- Al5NbC6 in C2/m: r²SCAN mean density of states in a window of roughly ±0.4 eV centred on E_F 0.467 states/eV per atom
- TiZrNbN3 in Fmm2: DFT-LDA mean density of states in a window of roughly ±0.4 eV centred on E_F 0.436 states/eV per atom
- YCI, 2D slab: r²SCAN mean density of states in a window of roughly ±0.4 eV centred on E_F 0.258 states/eV per atom
- A15 Mo3Al in Pm-3n, neutral Al vacancy, 32-atom cell: GGA-PBEsol mean density of states in a window of roughly ±0.4 eV centred on E_F 0.458 states/eV per atom